Relaxed structures from a DFT study of the reaction H2S(g) → SH* + H* (dissociative adsorption; SH goes to the In atom and H to the Sb atom) at two bonded surface atoms (bare In and bare Sb) on clean InSb(110)

They can include metastable forms and reference structures, such as a clean host or a free molecule. Learned potentials proposed many of the starting structures, and made any amorphous part.

A slab (H14In30SSb30), relaxed in r2SCAN+rVV10 with the first 24 atoms held:
75
Lattice="13.8336 0 0 0 13.0424 0 0 0 25" pbc="T T F"
H 0 1.01 6
H 4.611 1.01 6
H 9.222 1.01 6
H 2.306 3.898 6.024
H 6.917 3.898 6.024
H 11.528 3.898 6.024
H 0 7.532 6
H 4.611 7.532 6
H 9.222 7.532 6
H 2.306 10.419 6.024
H 6.917 10.419 6.024
H 11.528 10.419 6.024
In 0 0 7.429
In 4.611 0 7.429
In 9.222 0 7.429
Sb 2.306 4.891 7.429
Sb 6.917 4.891 7.429
Sb 11.528 4.891 7.429
In 0 6.521 7.429
In 4.611 6.521 7.429
In 9.222 6.521 7.429
Sb 2.306 11.412 7.429
Sb 6.917 11.412 7.429
Sb 11.528 11.412 7.429
In 2.303 3.165 9.687
In 6.921 3.165 9.687
In 11.529 3.168 9.686
In 2.308 9.682 9.68
In 6.916 9.682 9.681
In 11.529 9.685 9.685
Sb 4.612 1.538 9.756
Sb 9.226 1.534 9.757
Sb 13.831 1.534 9.757
Sb 4.612 8.05 9.755
Sb 0 8.051 9.762
Sb 9.224 8.051 9.762
Sb 2.302 4.75 12.04
Sb 6.922 4.749 12.04
Sb 11.529 4.751 12.041
In 0 6.396 12.031
In 4.612 6.381 12.008
In 9.224 6.395 12.031
Sb 2.308 11.29 12.02
Sb 6.917 11.29 12.02
Sb 11.53 11.283 12.034
In 0.001 12.926 12.027
In 4.612 12.935 12.028
In 9.225 12.926 12.026
Sb 0.017 1.549 14.316
Sb 9.207 1.548 14.315
Sb 4.611 1.567 14.314
Sb 4.612 8.048 14.268
Sb 0.006 8.066 14.316
Sb 9.217 8.065 14.316
In 11.528 3.176 14.426
In 2.323 9.703 14.384
In 6.901 9.703 14.384
In 11.528 9.702 14.409
In 2.31 3.225 14.459
In 6.913 3.225 14.458
In 0.006 5.92 16.113
In 9.221 5.919 16.113
In 9.247 12.438 16.094
In 13.811 12.438 16.093
In 4.613 12.453 16.083
In 4.614 6.1 16.284
Sb 11.53 4.541 16.921
Sb 2.32 4.576 16.946
Sb 6.906 4.575 16.945
Sb 11.529 11.037 16.929
Sb 2.307 11.069 16.886
Sb 6.918 11.068 16.887
H 3.637 8.718 17.99
H 5.584 8.721 17.994
S 4.611 7.89 18.452

A slab (H14In30SSb30), relaxed in r2SCAN+rVV10 with the first 24 atoms held:
75
Lattice="13.8336 0 0 0 13.0424 0 0 0 25" pbc="T T F"
H 0 1.01 6
H 4.611 1.01 6
H 9.222 1.01 6
H 2.306 3.898 6.024
H 6.917 3.898 6.024
H 11.528 3.898 6.024
H 0 7.532 6
H 4.611 7.532 6
H 9.222 7.532 6
H 2.306 10.419 6.024
H 6.917 10.419 6.024
H 11.528 10.419 6.024
In 0 0 7.429
In 4.611 0 7.429
In 9.222 0 7.429
Sb 2.306 4.891 7.429
Sb 6.917 4.891 7.429
Sb 11.528 4.891 7.429
In 0 6.521 7.429
In 4.611 6.521 7.429
In 9.222 6.521 7.429
Sb 2.306 11.412 7.429
Sb 6.917 11.412 7.429
Sb 11.528 11.412 7.429
In 2.308 3.165 9.687
In 6.916 3.168 9.687
In 11.524 3.166 9.688
In 2.304 9.683 9.682
In 6.917 9.685 9.685
In 11.529 9.683 9.684
Sb -0.001 1.538 9.756
Sb 4.613 1.534 9.757
Sb 9.219 1.534 9.757
Sb -0.001 8.05 9.756
Sb 4.611 8.052 9.761
Sb 9.222 8.052 9.761
Sb 2.309 4.752 12.04
Sb 6.916 4.753 12.041
Sb 11.522 4.752 12.04
In 4.611 6.397 12.03
In 9.22 6.398 12.031
In 13.832 6.383 12.012
Sb 2.304 11.289 12.021
Sb 6.918 11.282 12.033
Sb 11.528 11.289 12.025
In -0.001 12.933 12.027
In 4.613 12.923 12.025
In 9.222 12.927 12.028
Sb 4.6 1.545 14.314
Sb 9.235 1.549 14.316
Sb 13.831 1.564 14.312
Sb 4.605 8.069 14.313
Sb 9.226 8.067 14.316
Sb 13.826 8.055 14.272
In 2.304 3.212 14.448
In 6.917 3.179 14.428
In 2.287 9.704 14.388
In 6.917 9.705 14.412
In 11.538 9.711 14.4
In 11.53 3.22 14.452
In 4.612 5.922 16.107
In 9.232 5.923 16.116
In 4.634 12.436 16.095
In 9.218 12.437 16.096
In 13.815 12.453 16.088
In 0.002 6.087 16.268
Sb 6.92 4.547 16.921
Sb 2.299 4.571 16.933
Sb 11.544 4.57 16.941
Sb 6.922 11.046 16.927
Sb 2.297 11.077 16.886
Sb 11.528 11.054 16.912
H 0.859 8.832 17.941
S 13.83 7.914 18.46
H 0.986 7.273 19.111

A slab (H14In30SSb30), relaxed in r2SCAN+rVV10 with the first 24 atoms held:
75
Lattice="13.8336 0 0 0 13.0424 0 0 0 25" pbc="T T F"
H 0 1.01 6
H 4.611 1.01 6
H 9.222 1.01 6
H 2.306 3.898 6.024
H 6.917 3.898 6.024
H 11.528 3.898 6.024
H 0 7.532 6
H 4.611 7.532 6
H 9.222 7.532 6
H 2.306 10.419 6.024
H 6.917 10.419 6.024
H 11.528 10.419 6.024
In 0 0 7.429
In 4.611 0 7.429
In 9.222 0 7.429
Sb 2.306 4.891 7.429
Sb 6.917 4.891 7.429
Sb 11.528 4.891 7.429
In 0 6.521 7.429
In 4.611 6.521 7.429
In 9.222 6.521 7.429
Sb 2.306 11.412 7.429
Sb 6.917 11.412 7.429
Sb 11.528 11.412 7.429
In 2.309 3.165 9.687
In 6.916 3.168 9.687
In 11.524 3.165 9.687
In 2.304 9.683 9.682
In 6.916 9.686 9.686
In 11.529 9.683 9.682
Sb 0 1.538 9.756
Sb 4.614 1.534 9.757
Sb 9.219 1.534 9.757
Sb 0 8.05 9.754
Sb 4.611 8.051 9.762
Sb 9.221 8.051 9.762
Sb 2.309 4.749 12.041
Sb 11.524 4.749 12.041
Sb 6.917 4.75 12.042
In -0.001 6.38 12.007
In 4.612 6.395 12.03
In 9.222 6.395 12.03
Sb 2.304 11.291 12.021
Sb 6.916 11.285 12.034
Sb 11.528 11.291 12.021
In -0.001 12.936 12.029
In 4.611 12.928 12.028
In 9.221 12.927 12.028
Sb 0 1.564 14.319
Sb 4.594 1.551 14.317
Sb 9.239 1.55 14.317
Sb 0 8.048 14.266
Sb 4.605 8.065 14.314
Sb 9.226 8.067 14.313
In 6.917 3.177 14.43
In 2.289 9.702 14.384
In 6.915 9.703 14.409
In 11.544 9.701 14.383
In 2.299 3.225 14.462
In 11.533 3.225 14.462
In 4.607 5.922 16.115
In 9.225 5.924 16.113
In 0.001 12.444 16.084
In 4.633 12.439 16.094
In 9.199 12.439 16.094
In 13.83 6.103 16.287
Sb 6.917 4.545 16.922
Sb 2.292 4.581 16.948
Sb 11.536 4.579 16.949
Sb 6.916 11.039 16.928
Sb 2.308 11.064 16.889
Sb 11.526 11.065 16.886
H 0.978 8.721 17.995
H 12.864 8.735 17.987
S 13.83 7.898 18.451

A slab (H14In30SSb30), relaxed in r2SCAN+rVV10 with the first 24 atoms held:
75
Lattice="13.8336 0 0 0 13.0424 0 0 0 25" pbc="T T F"
H 0 1.01 6
H 4.611 1.01 6
H 9.222 1.01 6
H 2.306 3.898 6.024
H 6.917 3.898 6.024
H 11.528 3.898 6.024
H 0 7.532 6
H 4.611 7.532 6
H 9.222 7.532 6
H 2.306 10.419 6.024
H 6.917 10.419 6.024
H 11.528 10.419 6.024
In 0 0 7.429
In 4.611 0 7.429
In 9.222 0 7.429
Sb 2.306 4.891 7.429
Sb 6.917 4.891 7.429
Sb 11.528 4.891 7.429
In 0 6.521 7.429
In 4.611 6.521 7.429
In 9.222 6.521 7.429
Sb 2.306 11.412 7.429
Sb 6.917 11.412 7.429
Sb 11.528 11.412 7.429
In 2.307 3.148 9.66
In 6.914 3.162 9.683
In 11.532 3.162 9.684
In 2.317 9.689 9.688
In 6.916 9.682 9.683
In 11.524 9.685 9.682
Sb 0.001 1.522 9.767
Sb 4.615 1.522 9.766
Sb 9.223 1.54 9.75
Sb 4.613 8.049 9.764
Sb 9.222 8.049 9.764
Sb 0.005 8.063 9.753
Sb 2.31 4.768 11.98
Sb 6.92 4.758 12.028
Sb 11.529 4.763 12.03
In 4.624 6.398 12.038
In 9.221 6.403 12.041
In 13.832 6.401 12.014
Sb 6.937 11.277 12.03
Sb 11.514 11.29 12.022
In 0.004 12.905 12.036
In 4.625 12.907 12.037
In 9.22 12.945 12.026
Sb 2.316 11.265 12.053
Sb 4.654 1.533 14.327
Sb 13.827 1.539 14.321
Sb 9.204 1.566 14.312
In 2.327 3.121 14.283
Sb 4.638 8.012 14.332
Sb 9.208 8.051 14.339
Sb 13.829 8.114 14.271
In 11.521 3.189 14.409
In 6.914 3.255 14.445
In 2.368 9.693 14.445
In 6.892 9.713 14.414
In 11.499 9.726 14.403
In 13.636 6.016 16.078
In 4.642 12.423 16.122
In 13.825 12.425 16.102
In 9.208 12.45 16.09
In 9.207 5.914 16.153
Sb 2.395 4.957 16.45
In 4.95 6.43 16.649
Sb 6.938 11.032 16.938
Sb 2.31 11.077 16.926
Sb 11.513 11.06 16.912
Sb 6.952 4.491 16.983
Sb 11.501 4.499 16.958
H 2.164 3.869 17.743
H 3.837 8.645 18.104
S 4.766 7.833 18.644

A slab (H14In30SSb30), relaxed in r2SCAN+rVV10 with the first 24 atoms held:
75
Lattice="13.8336 0 0 0 13.0424 0 0 0 25" pbc="T T F"
H 0 1.01 6
H 4.611 1.01 6
H 9.222 1.01 6
H 2.306 3.898 6.024
H 6.917 3.898 6.024
H 11.528 3.898 6.024
H 0 7.532 6
H 4.611 7.532 6
H 9.222 7.532 6
H 2.306 10.419 6.024
H 6.917 10.419 6.024
H 11.528 10.419 6.024
In 0 0 7.429
In 4.611 0 7.429
In 9.222 0 7.429
Sb 2.306 4.891 7.429
Sb 6.917 4.891 7.429
Sb 11.528 4.891 7.429
In 0 6.521 7.429
In 4.611 6.521 7.429
In 9.222 6.521 7.429
Sb 2.306 11.412 7.429
Sb 6.917 11.412 7.429
Sb 11.528 11.412 7.429
In 2.305 3.146 9.659
In 6.913 3.162 9.684
In 11.53 3.162 9.685
In 2.313 9.691 9.691
In 6.916 9.687 9.686
In 11.521 9.688 9.685
Sb 4.612 1.521 9.768
Sb 9.221 1.538 9.753
Sb 13.831 1.522 9.765
Sb 0.001 8.064 9.753
Sb 4.612 8.052 9.76
Sb 9.22 8.05 9.763
Sb 2.31 4.765 11.977
Sb 6.917 4.755 12.032
Sb 11.525 4.763 12.032
In 4.622 6.396 12.025
In 9.216 6.403 12.039
In 13.83 6.396 12.009
Sb 6.931 11.279 12.034
Sb 11.509 11.294 12.023
In -0.001 12.91 12.038
In 4.62 12.91 12.044
In 9.214 12.949 12.032
Sb 2.309 11.27 12.053
Sb 13.823 1.537 14.328
Sb 9.197 1.574 14.319
In 2.327 3.115 14.28
Sb 4.624 8.013 14.313
Sb 9.203 8.058 14.334
Sb 13.821 8.115 14.263
Sb 4.648 1.516 14.35
In 11.519 3.189 14.411
In 2.359 9.696 14.445
In 6.882 9.709 14.416
In 11.495 9.732 14.406
In 6.899 3.253 14.454
In 9.2 5.921 16.145
In 13.621 6.026 16.08
In 0.013 12.411 16.101
In 4.624 12.391 16.142
In 9.205 12.448 16.085
Sb 2.381 4.963 16.44
In 4.922 6.443 16.637
Sb 6.942 11.025 16.941
Sb 11.516 11.071 16.909
Sb 6.936 4.517 16.988
Sb 11.49 4.502 16.958
Sb 2.303 11.032 16.953
H 2.169 3.882 17.742
S 4.602 7.99 18.516
H 5.609 7.457 19.231

A slab (H14In30SSb30), relaxed in r2SCAN+rVV10 with the first 24 atoms held:
75
Lattice="13.8336 0 0 0 13.0424 0 0 0 25" pbc="T T F"
H 0 1.01 6
H 4.611 1.01 6
H 9.222 1.01 6
H 2.306 3.898 6.024
H 6.917 3.898 6.024
H 11.528 3.898 6.024
H 0 7.532 6
H 4.611 7.532 6
H 9.222 7.532 6
H 2.306 10.419 6.024
H 6.917 10.419 6.024
H 11.528 10.419 6.024
In 0 0 7.429
In 4.611 0 7.429
In 9.222 0 7.429
Sb 2.306 4.891 7.429
Sb 6.917 4.891 7.429
Sb 11.528 4.891 7.429
In 0 6.521 7.429
In 4.611 6.521 7.429
In 9.222 6.521 7.429
Sb 2.306 11.412 7.429
Sb 6.917 11.412 7.429
Sb 11.528 11.412 7.429
In 2.306 3.148 9.66
In 6.913 3.16 9.681
In 11.534 3.159 9.681
In 2.315 9.694 9.693
In 6.916 9.684 9.682
In 11.524 9.686 9.683
Sb 0.002 1.521 9.767
Sb 4.613 1.522 9.768
Sb 9.223 1.539 9.75
Sb 9.221 8.05 9.764
Sb 0.005 8.063 9.754
Sb 4.612 8.053 9.758
Sb 2.315 4.771 11.978
Sb 6.918 4.752 12.027
Sb 11.527 4.761 12.027
In 4.629 6.401 12.027
In 9.219 6.4 12.038
In 13.831 6.396 12.012
Sb 6.933 11.284 12.024
Sb 11.515 11.296 12.02
In 0.008 12.91 12.042
In 4.619 12.911 12.044
In 9.22 12.948 12.027
Sb 2.314 11.262 12.065
Sb 4.655 1.524 14.345
Sb 13.823 1.544 14.327
Sb 9.196 1.569 14.315
In 2.331 3.114 14.274
Sb 4.638 8 14.324
Sb 9.212 8.058 14.33
Sb 13.831 8.118 14.264
In 11.515 3.191 14.406
In 6.887 9.706 14.396
In 11.502 9.732 14.4
In 6.907 3.263 14.456
In 2.377 9.687 14.46
In 9.201 5.922 16.142
In 13.617 6.031 16.078
In 0.028 12.423 16.102
In 4.614 12.404 16.138
In 9.223 12.45 16.088
Sb 2.37 4.949 16.45
In 4.895 6.415 16.653
Sb 6.941 11.04 16.91
Sb 11.53 11.071 16.904
Sb 6.942 4.513 16.991
Sb 11.489 4.502 16.955
Sb 2.307 11.029 16.964
H 2.149 3.862 17.744
S 4.476 7.882 18.579
H 5.744 8.336 18.595
